DFT results

Within DFT (PBEsol), Co5Pt2Cu in P3m1 is found to have a density of states within about 0.2 eV of the Fermi energy of 0.873 states/eV per atom, a spin polarisation near the Fermi level of -60.07 % and a maximum local spin moment of 1.880 Bohr magnetons.

SiSb in Fm-3m was studied in r2SCAN meta-GGA, where its density of states within about 0.2 eV of the Fermi energy equals 0.388 states/eV per atom and its mean Fermi velocity ⟨vF⟩ equals 14.79 10⁵ m/s.

Within r2SCAN meta-GGA, monoclinic TaNb2N3 in Cm is found to have a density of states within about 0.2 eV of the Fermi energy of 0.054 states/eV per atom.

Within DFT-LDA, SnSiGe2 in P3m1 (-3% uniaxial strain along [11-20]) is found to have a density of states within about 0.2 eV of the Fermi energy of 0.080 states/eV per atom, an E_strain of 7.635 meV atom⁻¹ and a uniaxial stress (tension positive) of -3.327 GPa.

Within DFT (PBEsol), orthorhombic Mn2NF2Cl in Pmmm (remark: not the ground state) is found to have a density of states within about 0.2 eV of the Fermi energy of 0.534 states/eV per atom, a spin polarisation near the Fermi level of 40.79 % and a maximum local spin moment of 3.076 Bohr magnetons.

Within WC, tetragonal Sc2BN3 in I4/mmm is found to have a density of states within about 0.2 eV of the Fermi energy of 0.045 states/eV per atom.

orthorhombic BaGe (barium monogermanide) in Cmcm was studied in DFT (PBE), where its density of states within about 0.2 eV of the Fermi energy equals 0.337 states/eV per atom and its mean Fermi velocity ⟨vF⟩ equals 3.610 10⁵ m/s.

Within PBE+D3(BJ), trigonal Sn2VSe3Te3 in P3m1 is found to have a density of states within about 0.2 eV of the Fermi energy of 0.625 states/eV per atom, a spin polarisation near the Fermi level of 41.56 % and a maximum local spin moment of 1.471 Bohr magnetons.

TaWN2 in P3m1 was studied in r2SCAN meta-GGA, where its density of states within about 0.2 eV of the Fermi energy equals 0.752 states/eV per atom and its mean Fermi velocity ⟨vF⟩ equals 2.635 10⁵ m/s.

Within DFT (PBE), bcc elemental tin in Im-3m is found to have a density of states within about 0.2 eV of the Fermi energy of 0.571 states/eV per atom, a mean Fermi velocity ⟨vF⟩ of 14.97 10⁵ m/s, a single-crystal elastic constant C11 of 32.33 GPa, a single-crystal elastic constant C12 of 51.49 GPa and a single-crystal elastic constant C44 of 13.63 GPa.

Within DFT (PBEsol), TaNbP2 in Pmma is found to have a density of states within about 0.2 eV of the Fermi energy of 0.581 states/eV per atom, a Hill-averaged shear modulus GH of 67.87 GPa, a Hill Young's modulus EH of 182.3 GPa, a Hill-averaged Poisson ratio of 0.343, a polycrystalline longitudinal elastic wave velocity vl of 5.663 km s⁻¹ and a transverse wave speed cT in a polycrystalline solid of 2.767 km s⁻¹.

cubic CuSrH3 in Pm-3m was studied in r2SCAN meta-GGA, where its density of states within about 0.2 eV of the Fermi energy equals 0.041 states/eV per atom.